1. parallel bilayer of GaSe-type InS on SnSe2 with its upper layer shifted 1/6 of the cell's long diagonal from AbC CaaC stacking, sites lettered from the bottom, anions in capitals, strained to a common lattice, AbC AbbA is at 1/3: r²SCAN+rVV10 (remark: not checked against measurements) energy relative to AbC AbbA stacking 51.20 meV per unit cell, interlayer spacing between the facing atomic planes 3.507 Å, electrostatic potential step (vacuum above minus below) 7.2 mV
2. clean, 2×1-reconstructed (001) face of germanium, band of the twist of SiH2 bonded to Ge and Si (mixed with the rock of SiH3 bonded to Si; wag of SiH2 bonded to Ge and Si; one mode per cell) at the reacting site after the step Si2H6(g) → Si2H5* + H* (at neighbouring atoms of two dimers in one row (bare Ge and bare Ge)), 2.6 nm² cell: r²SCAN+rVV10 (remark: not checked against measurements; the product may have lower forms) infrared intensity (per cell, field normal to the surface) 6.4 km/mol
3. cubic diamond (carbon), substitutional Nb atom (Nb_C), charge -1, spin 1, about Td symmetry, nucleus: C with 4 C at 1.49 to 1.56 Å, 2.59 Å from the atom with the most spin, mean of 12 alike: HSE06 isotropic ¹³C hyperfine coupling a 27.5 MHz, axial ¹³C hyperfine coupling b (A∥ = a + 2b) 1.20 MHz, net spin on the atom (in its Voronoi cell) 0.026 electrons, net s spin on the atom (in its PAW sphere) 0.007 electrons, net p spin on the atom (in its PAW sphere) 0.009 electrons
4. bare CoSi2(111), ending in a Si-Co-Si trilayer, ordered monolayer of the thiol C8H18S (R-SH → RS* + ½ H2, R = octyl), 5.47 molecules per nm², 2 per cell: rev-vdW-DF2 (remark: this kind of calculation missed its lab check) monolayer thickness (from the uncoated surface's top atom to the molecules', not counting H) 11.8 Å
5. a-SiO₂ surface at a coverage of 4.1 OH/nm², band of the bend of OH bonded to Si (mixed with the antisymmetric Si-O stretch of O bonded to two Si; the higher in wavenumber of 2 such; one mode per cell) at the reacting site before the step O-H* + O-SiH3* → (O)2SiH2* + H2 (earlier: SiH3(NiPr2) binds at O-H and loses NiPr2 as HNiPr2), 1.5 nm² cell: r²SCAN+rVV10 (remark: not checked against measurements; one small patch, and a learned potential made the glass) infrared intensity (per cell, field normal to the surface) 78 km/mol
6. perovskite BaZrO₃ with 1 substitutional Sc_Zr and 1 interstitial H in 8 formula units, lowest arrangement found, stress-free, space group Pm: DD-PBE0 on r²SCAN+rVV10 geometries (remark: not checked against measurements) computed band gap 5.0 eV
7. MgO in Fm-3m, Ga on Mg's site next to interstitial H, in its lowest form at each charge: HSE06 (remark: not checked against measurements) lowest principal value of the elastic dipole (positive if it expands the crystal) (charge 0) 7.9 eV, middle principal value of the elastic dipole (positive if it expands the crystal) (charge 0) 14.5 eV, highest principal value of the elastic dipole (positive if it expands the crystal) (charge 0) 14.5 eV
8. hydroxylated anatase TiO₂(001) slab with 4.7 terminally bound OH per nm² of surface, surface Ti atom (bonded to 5 O, and to O of the adsorbate; 1.5 Å below the adsorbate-free surface's top heavy atom) beside the adsorbed product of the step O-Ti(OEt)3* + H2O → O-Ti(OH)(OEt)2* + EtOH (earlier: Ti(OEt)4 monomer binds at O-H and loses OEt as EtOH), coverage 0.78 per nm²: HSE06 ΔSCF on r²SCAN+rVV10 geometries (remark: its lab check passed, but had no case like this; the real surface's full reconstruction is left out; its calibration, in a metal, may not carry over; the product may have lower forms; less sure for a transition metal in a compound) core-level Ti 2p3/2 binding energy (from the vacuum level of the adsorbate-free surface, calibrated to one measured line) 463.68 eV